Calculated properties

crystal	space group	functional	G [GPa]	E-modulus [GPa]
LiZn2AlTe4	I-42m	r2SCAN	20	51